Compound  Space group  System  expt.  Method  Remark  Result
Ba2LaTaO6  R-3  (0001)-plane biaxial strain: +3%  -  PBE  doubtful  hole mass (harmonic mean over directions) 2.654 m_e
rhombohedral BTO  -  (0001)-plane biaxial strain: +1%  -  AM05  -  hole mass (harmonic mean over directions) 1.361 m_e; energy relative to the unstrained cell 2.126 meV/atom; mean in-plane stress, positive in tension 2.880 GPa
YScAlN3  P3m1  -  -  LDA  doubtful: the gap is so narrow that the bands may be inverted  hole mass (harmonic mean over directions) 0.421 m_e
ordered MgSn0.5Ge0.5O3  R3  -  -  SCAN  -  hole mass (harmonic mean over directions) 2.082 m_e
Pb2P2S7  C2  uniaxially strained by +0.5% along [001]  -  mBJ  -  hole mass (harmonic mean over directions) 1.440 m_e
HfTi2SiO8  C2/m  (001)-plane biaxial strain: +2%  -  PBE  -  hole mass (harmonic mean over directions) 2.389 m_e; energy relative to the unstrained cell 9.017 meV/atom; mean in-plane stress, positive in tension 7.053 GPa
ordered Hg0.5Zn0.5S  P6_3mc  -  -  PBEsol  -  hole mass (harmonic mean over directions) 0.165 m_e; shear modulus (Hill average) 22.60 GPa; Young's modulus (Hill average) 60.92 GPa; elastic constant C11 92.17 GPa; elastic constant C12 51.39 GPa
CsCu3S2  P-3m1  uniaxially strained by -4.5% along [1-100]  -  r²SCAN+D3(BJ)  -  hole mass (harmonic mean over directions) 0.691 m_e
SnSi2Ge3  Imm2  -  -  PBEsol  doubtful: the gap is so narrow that the bands may be inverted  hole mass (harmonic mean over directions) 0.083 m_e
C40 chromium disilicide  -  uniaxially strained by +1.2% along [0001]  unstrained CrSi2 (C40, P6222): hole mass = 3.2 m_e (density-of-states)  rSCAN  -  hole mass (harmonic mean over directions) 1.161 m_e; energy relative to the unstrained cell 1.885 meV/atom; uniaxial stress, positive in tension 4.482 GPa
Cd2ZnF6  Immm  pressure: 12 GPa  -  rev-vdW-DF2  doubtful  hole mass (harmonic mean over directions) 3.422 m_e
SrPbZrTiO6  Pmm2  -  -  PBE+U  -  hole mass (harmonic mean over directions) 0.569 m_e